Calculated properties

Zr₄GaC₂Bi in P6̄m2, no. 187
functional: DFT-r2SCAN
elastic stiffness constant C11: 243 GPa
elastic stiffness constant C12: 82.6 GPa
elastic stiffness constant C13: 74.4 GPa
elastic stiffness constant C33: 227 GPa
elastic stiffness constant C44: 82.1 GPa

In₂GaCrO₆ in R3, no. 146
functional: r2SCAN+U
per-atom electron population of the occupied In(5s) states: 0.5
indium 5s band centre (filled states only, valence band top at zero): -5.43 eV
per-atom electron population of the occupied In(5p) states: 0.7
indium 5p band centre (filled states only, valence band top at zero): -3.83 eV
per-atom electron population of the occupied Ga(4s) states: 0.5
gallium 4s band centre (filled states only, valence band top at zero): -6.50 eV

Pu₂HfH₆ in Immm, no. 71
functional: DFT-r2SCAN
E_form: -0.57 eV/atom

SrSnOTe in Pbcm, no. 57
functional: r2SCAN+rVV10
energy separation ΔE to the next valence band: 0.00 eV

MgV₂O₂F₆ in C2, no. 5
functional: DFT-HSE06
calculated direct band gap: 3.27 eV

Pt₆Ga₂B in Fm3̄m, no. 225
functional: DFT-r2SCAN
L*: 83
redness (a*): 0.00
CIE 1976 b* coordinate: 9
C* (CIELAB color): 9

C₁₂H₁₁AgF₃N₃O₃S₂ in P1̄, no. 2
functional: r2SCAN+rVV10
volume: 10.7 Å3/atom

TiCu₂P in I4₁/amd, no. 141
functional: DFT-r2SCAN
mean Ti Bader volume: 10.2 Å³
mean Cu Bader volume: 11.2 Å³
mean P Bader volume: 18.3 Å³

Bi₃InS₆ in Cmc2₁, no. 36
functional: r2SCAN+rVV10
electric field gradient V_zz at In: -8.22 ×10²¹ V/m²
η_Q(In): 0.07
magnitude of the In quadrupole coupling constant: 153 MHz
highest zero-field quadrupole resonance frequency of the In nuclei: 25.6 MHz

Li6Be3(BO3)4 in P-1
functional: DFT-r2SCAN
m*_h (29° off [101]): 4.7 mₑ
m*_h (17° off [101̄]): 5.8 mₑ

RbO2H2F in P-421m
functional: DFT-r2SCAN
rigidity modulus: 9.1 GPa
Young's modulus of elasticity: 24.3 GPa
Poisson ratio: 0.33
volumetric mass density: 2.91 g/cm3
bulk modulus B: 23.9 GPa
universal anisotropy: 0.38

La₂Pt₆AlGe in C2/m, no. 12
functional: DFT-r2SCAN
unscreened Drude plasma energy: 2.97 eV
lowest of the three principal unscreened plasma energies: 2.52 eV
lowest plasmon energy: 11.22 eV
total solar absorptance of an opaque surface: 42 %
T_vis of a 10 nm film: 21 %
hyperbolic bandwidth: 0.00 eV